DFT results

Formula; Symmetry; Case; Functional; Remark; Fault energy [mJ/m²]
CdS; P63mc; inversion domain boundary of the type IDB* on (10-10); r2SCAN; not checked against measurements; 104
aluminium antimonide; F4̄3m; antiphase boundary with (110) as its boundary plane, after a lateral shift from the ideal structure; HSE06 on r2SCAN geometries; not checked against measurements; 430
indium mononitride; P6₃mc; IDB* configuration of the (101̄0) inversion domain boundary, at an electron carrier density n_e of 2×10^20 cm^-3; PBEsol on r2SCAN geometries; not checked against measurements; 207
ZnSe; F-43m; antiphase boundary on (110), after sliding sideways from the ideal structure, under 3% tensile strain along the plane's normal, counting the work against that constant stress; PBEsol on r2SCAN geometries; not checked against measurements; 1707